First-principles data

## ScGaO3 (space group R3c)
MS2 results
remark: doubtful: it includes the strain energy of another functional's geometry
mixing energy relative to Sc2O3 and Ga2O3 in the R-3c structure: 28.10 meV per atom

## Sc3GaO6 (space group R3)
WC results
remark: doubtful: it includes the strain energy of another functional's geometry
mixing energy relative to Sc2O3 and Ga2O3 in the R-3c structure: 21.87 meV per atom